Computed values

NpSbTe (space group P4/nmm, #129)
functional: PET-OMat-S (machine-learned potential)
elastic constant C44: 32.08 GPa
Poisson's ratio from the Hill-averaged bulk and shear moduli: 0.249
polycrystalline longitudinal sound velocity: 3.293 km s⁻¹
S-wave velocity of the polycrystalline material: 1.903 km s⁻¹
ΘD (elastic): 206.2 K

ordered Sc₀.₈Ga₀.₂N (space group I4̄m2, #119)
functional: PET-OMAD-S+D3(BJ) (machine-learned potential)
elastic constant C44: 58.68 GPa
Poisson's ratio from the Hill-averaged bulk and shear moduli: 0.370
polycrystalline longitudinal sound velocity: 7.289 km s⁻¹
S-wave velocity of the polycrystalline material: 3.316 km s⁻¹
ΘD (elastic): 469.6 K